Calculated properties

optB86b-vdW+SOC run on Mo2AlSb3 [P-4m2] finished: magnetic moment = 0.17 μB per atom
PBEsol+DMFT run on CuAsS [Pmn21], on the lattice of NiAsS finished: largest lasting moment of a d shell in the paramagnet = 0.009 μB, largest instantaneous moment of a d shell = 0.495 μB, mass enhancement of the quasiparticles = 1.006
rVV10 run on Cu2SnBr6 [R-3] finished: volume = 27.8 Å³ per atom
PBEsol run on InAlTe2 [I4/mcm] (remark: without LO-TO splitting) finished: highest zone-center phonon = 330 cm⁻¹
HSE06 run on Cu2In [Cmcm], at 4 GPa finished: calculated band gap = 0.00 eV
r2SCAN+SOC run on Ta8AlGaGe2 [P422] finished: volume = 16.8 Å³ per atom
BEEF-vdW run on ZrC2 [P6/mmm], on the lattice of ZrB2 finished: density of states within about 0.2 eV of the Fermi level = 0.332 states/eV per atom, mean Fermi velocity = 7.906 10⁵ m/s
rVV10 run on MgHfN2 [R-3m], -1% uniaxial strain along [0001] finished: volume = 11.4 Å³ per atom
r2SCAN+D3(BJ) run on hcp Zn [P63/mmc], started as Cmcm finished: resistivity times mean free path, ρλ (in the basal plane) = 10.42 10⁻¹⁶ Ω m², resistivity times mean free path, ρλ (along c) = 7.365 10⁻¹⁶ Ω m², energy relative to the hcp structure = 0.00 meV/atom
PET-OMat-S (machine-learned potential) run on BeCd3STe3 [R3m] finished: elastic constant C44 = 15.63 GPa, Poisson's ratio (Hill average) = 0.319, longitudinal speed of sound in a polycrystal = 3.522 km/s, transverse speed of sound in a polycrystal = 1.817 km/s, elastic Debye temperature = 194.6 K
PBEsol run on Si7C [Amm2], +2.25% shear strain between [100] and [001] finished: lowest optical phonon at the zone centre (negative if imaginary) = 82.95 cm⁻¹
PBEsol+SOC run on Sc3Ru2Al [P4/mmm] (remark: doubtful: it includes the strain energy of another functional's geometry) finished: formation energy = -0.54 eV per atom
r2SCAN0 run on BiTeF [P3m1], +1.6% uniaxial strain along [11-20] finished: calculated band gap = 2.33 eV
vdW-DF3-opt2 run on NaLa2CsTe4 [P2/m] (remark: without LO-TO splitting) finished: highest zone-center phonon = 149 cm⁻¹
PBEsol run on HgTlGaSnBr4 [Cm] finished: lowest optical phonon at the zone centre (negative if imaginary) = 13.57 cm⁻¹, mean electronic relative permittivity = 7.528, long-wavelength refractive index (mean over directions) = 2.744
PET-OMat-S (machine-learned potential) run on CsRbLi2Te2 [P4mm], on the lattice of CsKLi2Te2 finished: lowest optical phonon at the zone centre (negative if imaginary) = 51.67 cm⁻¹
r2SCAN run on A15 Nb3Sn [Pm-3n] finished: density of states within about 0.2 eV of the Fermi level = 1.382 states/eV per atom
r2SCAN+D3(BJ) run on CdI2-type VTe2, +6.75% shear strain between [1-100] and [11-20] finished: density of states within about 0.2 eV of the Fermi level = 0.483 states/eV per atom, mean Fermi velocity = 3.304 10⁵ m/s, spin polarisation near the Fermi level = 56.91 %, largest spin moment on one atom = 1.630 μB, energy relative to the unstrained cell = -7.504 meV/atom, shear stress = 0.507 GPa
PBEsol run on Mg6ZnO7 [I4/mmm] finished: calculated smallest direct gap = 3.700 eV
PBEsol run on RbTlPb2Cl6 [R3] finished: calculated smallest direct gap = 2.795 eV
HSE03+SOC run on La2CCl [R-3m] finished: calculated band gap = 0.00 eV
LDA run on RaBi2O6 [P-31m] (remark: doubtful: it includes the strain energy of another functional's geometry) finished: formation energy = -1.66 eV per atom
HSE12s run on Ta3NbMo2 [P4/mmm] finished: density of states within about 0.2 eV of the Fermi level = 0.826 states/eV per atom
HSE06+D3(BJ) run on Hf2Zr2S3Se5 [P3m1], +1.5% biaxial strain in the (0001) plane finished: calculated band gap = 0.98 eV
PBEsol run on Fe5Al4Si [P4/mmm], +3% biaxial strain in the (110) plane, other dimensions held finished: lowest optical phonon at the zone centre (negative if imaginary) = 96.68 cm⁻¹
r2SCAN run on Ga2O3 [Pbcn], -1% uniaxial strain along [001] finished: lowest optical phonon at the zone centre (negative if imaginary) = 139.0 cm⁻¹
LDA run on Cd4Zn2Se2Te3S [P1] (remark: doubtful: it includes the strain energy of another functional's geometry) finished: energy of mixing from Cd2ZnSeTe2 and Cd2ZnSeS2 in the Cmc21 structure = 9.660 meV/atom
HSE03 run on CuBrCl [P21/m], on the lattice of AgBrCl finished: magnetic moment = 0.33 μB per atom
vdW-DF2 run on SrZn2O3 [Immm], -3% biaxial strain in the (001) plane finished: calculated smallest direct gap = 1.745 eV
PBEsol run on CaMgZnAl [F-43m] finished: lowest optical phonon at the zone centre (negative if imaginary) = 116.5 cm⁻¹
MVS run on LiBa2CuBi2 [P-6m2] finished: hole mass (harmonic mean over directions) = 0.123 m_e
HSE06 run on TaRu3 [P63/mmc] (remark: doubtful: it includes the strain energy of another functional's geometry) finished: formation energy = -0.26 eV per atom